Computed values

Q: What does r2SCAN meta-GGA give for CuRh2Ge (P4/mmm)?
A: The formation enthalpy is -0.30 eV atom⁻¹.

Task: estimate the r²SCAN+rVV10 result for LaRbTeCl2 (Cmcm).
Answer: formation enthalpy -2.26 eV atom⁻¹

Task: estimate the r²SCAN+rVV10 result for C20H22O6 (C2).
Answer: formation enthalpy -0.25 eV atom⁻¹

Task: estimate the r²SCAN+rVV10 result for CaAgNa2Br5 (Cmc21).
Answer: formation enthalpy -1.62 eV atom⁻¹

Task: estimate the r2SCAN meta-GGA result for Ta8CN7 (Fm-3m).
Answer: formation enthalpy -0.95 eV atom⁻¹

Q: What does r2SCAN meta-GGA give for CuRh9Mo2 (P4/mmm)?
A: The formation enthalpy is -0.17 eV atom⁻¹.

Task: estimate the r²SCAN+U result for Na2CaUO4 (P2/m).
Answer: formation enthalpy -2.83 eV atom⁻¹

Q: What does r2SCAN meta-GGA give for PaCu5 (F-43m)?
A: The formation enthalpy is -0.06 eV atom⁻¹.

Task: estimate the r2SCAN meta-GGA result for Sc4CoIn (Immm).
Answer: formation enthalpy -0.34 eV atom⁻¹

Q: What does r2SCAN meta-GGA give for Rh2Zr2Y (I4/mmm)?
A: The formation enthalpy is -0.66 eV atom⁻¹.

Q: What does r2SCAN meta-GGA give for MnEu2H6 (Fm-3m)?
A: The formation enthalpy is -0.53 eV atom⁻¹.

Q: What does r²SCAN+U give for ScMn2O6 (P-31m)?
A: The formation enthalpy is -2.26 eV atom⁻¹.